When Ni$_2$Pd$_2$GeSi (P$\bar{6}$, no. 174) is calculated with GGA-PBE, the E$_{form}$ is -0.54 eV per atom.
We ran GGA-PBE on Tl$_2$Li$_4$CSe (R$\bar{3}$m, no. 166) and found that its E$_{form}$ is 0.04 eV per atom.
When Mo$_2$SSe$_3$ (P3m1, no. 156) is calculated with LDA (remark: doubtful: it includes the strain energy of another functional's geometry), the E$_{form}$ is -0.57 eV per atom.
We ran GGA-PBEsol on CrKF$_3$ (Pm$\bar{3}$m, no. 221) and found that its E$_{form}$ is -2.46 eV per atom.
When B$_2$NP (Ima2, no. 46) is calculated with GGA-PBE, the E$_{form}$ is -0.28 eV per atom.
When TaFeLaCsO$_6$ (F$\bar{4}$3m, no. 216) is calculated with GGA-PBE, the E$_{form}$ is -2.28 eV per atom.
When CoZrO3 (R3c) is calculated with GGA-PBE, the E$_{form}$ is -2.25 eV per atom.
When ZnPtTi$_4$ (C2/m, no. 12) is calculated with LDA, the E$_{form}$ is -0.45 eV per atom.
We ran revPBE on Al$_3$CuNi (P$\bar{3}$m1, no. 164) (remark: doubtful: it includes the strain energy of another functional's geometry) and found that its E$_{form}$ is -0.41 eV per atom.
We ran r²SCAN+D3(BJ) on ReV$_2$TaS$_8$ (P2/m, no. 10) and found that its E$_{form}$ is -0.94 eV per atom.
When Sn$_6$AgNiAu$_4$ (P3m1, no. 156) is calculated with GGA-PBEsol, the E$_{form}$ is -0.19 eV per atom.
When Al$_2$PAs (P3m1, no. 156) is calculated with MACE-MPA-0+D3(BJ) (machine-learned potential), the E$_{form}$ is -0.50 eV per atom.
When CdAl (Pm-3m) is calculated with rSCAN (remark: doubtful: it includes the strain energy of another functional's geometry), the E$_{form}$ is 0.30 eV per atom.
We ran PBE+U on Cr$_2$Sb$_2$Fe$_2$O$_9$ (P2$_1$/c, no. 14) and found that its E$_{form}$ is -1.95 eV per atom.
When ZnO (hexagonal, P63mc) is measured, the formation enthalpy is -350.5 kJ/mol, or -1.816 eV/atom (298 K). We ran r²SCAN+rVV10 on ZnO (P6$_3$mc, no. 186) (remark: doubtful: it includes the strain energy of another functional's geometry) and found that its E$_{form}$ is -1.69 eV per atom.
We ran r²SCAN on WMgZn$_2$O$_6$ (I4/m, no. 87) and found that its E$_{form}$ is -1.92 eV per atom.
When Ni2GeSi (Pmc21) is calculated with GGA-PBEsol, the E$_{form}$ is -0.46 eV per atom.
When Ga$_2$AgTi (Fm$\bar{3}$m, no. 225) is calculated with PET-OMat-S (machine-learned potential), the E$_{form}$ is -0.08 eV per atom.
When AuGaC2O6 (R-3) is calculated with GGA-PBE (remark: doubtful: it includes the strain energy of another functional's geometry), the E$_{form}$ is -1.08 eV per atom.
When As$_2$Te$_2$S (R3m, no. 160) is calculated with LDA, the E$_{form}$ is -0.06 eV per atom.
We ran PET-MAD-S 1.6 (machine-learned potential) on Zn$_2$HgCdTe$_4$ (Cm, no. 8) and found that its E$_{form}$ is -0.48 eV per atom.
When HgCdI$_4$ (P$\bar{4}$m2, no. 115) is calculated with PET-OMat-S+D3(BJ) (machine-learned potential), the E$_{form}$ is -0.71 eV per atom.
We ran GGA-PBE on RuCu (R-3m) and found that its E$_{form}$ is 0.30 eV per atom.
We ran RPBE on Li$_8$S$_3$O (Pm$\bar{3}$m, no. 221) and found that its E$_{form}$ is -1.33 eV per atom.
When Ge4S3Se (Imm2) is calculated with rev-vdW-DF2, the E$_{form}$ is -0.32 eV per atom.
When ZnTiI6 (R-3) is calculated with GGA-PBE (remark: doubtful: it includes the strain energy of another functional's geometry), the E$_{form}$ is -0.68 eV per atom.
When Co$_4$Mn (R$\bar{3}$m, no. 166) is calculated with MACE-MPA-0 (machine-learned potential), the E$_{form}$ is 0.05 eV per atom.
We ran GGA-PBE on Sn$_2$SiGe$_3$ (Cm, no. 8) and found that its E$_{form}$ is 0.06 eV per atom.
We ran MACE-MPA-0 (machine-learned potential) on V$_2$RuHfS$_8$ (P2/m, no. 10) and found that its E$_{form}$ is -0.78 eV per atom.
When Sn$_2$Si$_4$CGe$_5$ (Cm, no. 8) is calculated with MS2 (remark: doubtful: it includes the strain energy of another functional's geometry), the E$_{form}$ is 0.28 eV per atom.
We ran GGA-PBEsol on NiCo$_2$Cu (P$\bar{6}$m2, no. 187) and found that its E$_{form}$ is 0.08 eV per atom.
Experimentally, CdTe (zincblende, F-43m) has a formation enthalpy of -100.8 kJ/mol, or -0.5224 eV/atom (300 K). When wurtzite CdTe (started as wurtzite) is calculated with r²SCAN, the E$_{form}$ is -0.56 eV per atom.